SrLaAg₂Sn₂ intermetallic [P3̄m1] by LDA → near-Fermi-level density of states (DOS, window half-width ≈ 0.2 eV) 0.586 states/eV per atom
Zr2SSeTe2 [P3m1], +0.8% uniaxial strain along [11-20] by HSE12s+SOC → near-Fermi-level density of states (DOS, window half-width ≈ 0.2 eV) 0.195 states/eV per atom
hcp Hf [P63/mmc], +1% biaxial strain in the (10-10) plane by GGA-PBEsol → near-Fermi-level density of states (DOS, window half-width ≈ 0.2 eV) 0.834 states/eV per atom, Fermi velocity averaged over the Fermi surface 3.803 10⁵ m/s, direction-averaged ωp 4.157 eV, mean ρ0 × λ over crystal directions 13.86 10⁻¹⁶ Ω m², strain-induced change in total energy 3.172 meV atom⁻¹, half-trace of the in-plane stress tensor (compression negative) 2.198 GPa
MgFePt₂ intermetallic [P4/mmm], (001)-plane biaxial strain: +1% by rVV10 → near-Fermi-level density of states (DOS, window half-width ≈ 0.2 eV) 0.541 states/eV per atom, Fermi velocity averaged over the Fermi surface 4.732 10⁵ m/s, degree of spin polarisation around EF -53.68 %, largest atomic spin magnetic moment 3.097 Bohr magnetons, strain-induced change in total energy 1.836 meV atom⁻¹, half-trace of the in-plane stress tensor (compression negative) 1.989 GPa
Mg₄PdAg₂ intermetallic [R3̄m] by HSEsol+SOC → near-Fermi-level density of states (DOS, window half-width ≈ 0.2 eV) 0.321 states/eV per atom
iron thiochromite [C2/m] by LDA → near-Fermi-level density of states (DOS, window half-width ≈ 0.2 eV) 0.750 states/eV per atom
CaPtSiGe2 [I4mm] by SCAN → near-Fermi-level density of states (DOS, window half-width ≈ 0.2 eV) 0.298 states/eV per atom
lead germanide (PbGe₃) [R3̄m] by r2SCAN+rVV10 → near-Fermi-level density of states (DOS, window half-width ≈ 0.2 eV) 0.106 states/eV per atom
ordered Ti₀.₅Zr₀.₅ [I4/mmm] by HISS → near-Fermi-level density of states (DOS, window half-width ≈ 0.2 eV) 1.219 states/eV per atom
Hf₄CB₃ [P4/mmm] by r²SCAN → near-Fermi-level density of states (DOS, window half-width ≈ 0.2 eV) 0.403 states/eV per atom
gold tin antimonide (AuSnSb) [P3m1], at a pressure of 1.5 GPa by HSE → near-Fermi-level density of states (DOS, window half-width ≈ 0.2 eV) 0.374 states/eV per atom, Fermi velocity averaged over the Fermi surface 12.91 10⁵ m/s
Al₄GaN₂As₃ [R3m], (0001)-plane biaxial strain: +0.75% by r2SCAN+SOC → near-Fermi-level density of states (DOS, window half-width ≈ 0.2 eV) 0.033 states/eV per atom, strain-induced change in total energy 1.188 meV atom⁻¹, half-trace of the in-plane stress tensor (compression negative) 1.451 GPa
CuHf3N4 [Pm-3m] by LDA → near-Fermi-level density of states (DOS, window half-width ≈ 0.2 eV) 0.290 states/eV per atom
Ti2MoPd [Fm-3m] by vdW-DF2 → near-Fermi-level density of states (DOS, window half-width ≈ 0.2 eV) 0.524 states/eV per atom, Fermi velocity averaged over the Fermi surface 3.569 10⁵ m/s
ScNiZn4 [P-6m2] by OFR2 → near-Fermi-level density of states (DOS, window half-width ≈ 0.2 eV) 0.505 states/eV per atom
Mg₆IrPd₂ intermetallic [P3̄m1] by LAK → near-Fermi-level density of states (DOS, window half-width ≈ 0.2 eV) 0.345 states/eV per atom